Simulation summary

When C2 Ge1 Zr3 in P6₃/mmc, No. 194 is calculated with r²SCAN, the energy of formation is -0.97 eV/atom.

When Na6CuCl8 in I4/mmm is calculated with r²SCAN, the energy of formation is -1.81 eV/atom.

We ran r²SCAN on rhodium copper zinc boride (Rh₅CuZn₂B₂) in P4/mbm, No. 127 and found that its energy of formation is -0.35 eV/atom.

When Co₅RhGa₆ intermetallic in Cmmm, No. 65 is calculated with r²SCAN, the energy of formation is -0.27 eV/atom.

When Ru₃Pt₅ intermetallic in P4/mmm, No. 123 is calculated with r²SCAN, the energy of formation is 0.02 eV/atom.

We ran r²SCAN on Cu₂Au₇Al₂ intermetallic in C2/m, No. 12 and found that its energy of formation is -0.17 eV/atom.

We ran r2SCAN+rVV10 on Ir1 La4 N1 Se2 in P2/m, No. 10 and found that its energy of formation is -1.66 eV/atom.

We ran r²SCAN on Ni₆RuGa intermetallic in Fmmm, No. 69 and found that its energy of formation is -0.06 eV/atom.

We ran r²SCAN on PrCuCd intermetallic in P-62m, No. 189 and found that its energy of formation is -0.28 eV/atom.

When C₁₀H₈F₃NO₃S in P2₁, No. 4 is calculated with r2SCAN+rVV10, the energy of formation is -0.46 eV/atom.

When Mg₈Ir₂Ag intermetallic in C2/m, No. 12 is calculated with r²SCAN, the energy of formation is -0.26 eV/atom.

When barium indium antimonide (Ba₂InSb₂) in Cmc2₁, No. 36 is calculated with r2SCAN+rVV10, the energy of formation is -0.97 eV/atom.

When potassium strontium uranium oxide (KSr₂UO₅) in Immm, No. 71 is calculated with r2SCAN+U, the energy of formation is -3.11 eV/atom.

We ran r²SCAN on barium yttrium molybdenum oxide (BaY₂Mo₄O₁₆) in C2/c, No. 15 and found that its energy of formation is -2.74 eV/atom.

When Hf₂Zr₆Fe intermetallic in P-62m, No. 189 is calculated with r²SCAN, the energy of formation is 0.04 eV/atom.

We ran r²SCAN on NaCaNi in P-3m1 and found that its energy of formation is -0.07 eV/atom.

We ran r2SCAN+rVV10 on LaAg₂Bi₂ intermetallic in Cmcm, No. 63 and found that its energy of formation is -0.53 eV/atom.

When Cs4BaSn3Se9 in R3 is calculated with r2SCAN+rVV10, the energy of formation is -1.16 eV/atom.

When lithium tantalum nitride (Li₂Ta₃N₅) in C2/m, No. 12 is calculated with r²SCAN, the energy of formation is -1.30 eV/atom.

When LaSc2O2N in P-3m1 is calculated with r²SCAN, the energy of formation is -2.84 eV/atom.

We ran r²SCAN on hafnium niobium germanide (Hf₂NbGe₂) in P4/mbm, No. 127 and found that its energy of formation is -0.75 eV/atom.

When GdLu3S6 in P21/m is calculated with r²SCAN, the energy of formation is -2.33 eV/atom.

When Gd1 N1 O4 in Aem2, No. 39 is calculated with r2SCAN+rVV10, the energy of formation is -1.82 eV/atom.

We ran r2SCAN+rVV10 on zinc aluminum iodide (ZnAl₂I₈) in C2/m, No. 12 and found that its energy of formation is -0.69 eV/atom.